First-principles data

LAK on r2SCAN geometries run on amorphous In2O3, H atom (of a hydroxyl; nearest O at 1.044 and 1.42 Å; its O has In at 2.14 Å (which has 6 O), In at 2.17 Å (6 O), In at 2.20 Å (5 O)) at interstitial H (charge +1; as a hydroxyl; nearest metals In at 2.5 Å, In at 2.6 Å, In at 2.7 Å, In at 2.7 Å and In at 2.7 Å) (remark: such values missed their lab check, which had only other elements; a learned potential made the glass) finished: nuclear quadrupole coupling constant C_Q of ²H = 0.101 MHz, electric-field-gradient (EFG) asymmetry η = 0.14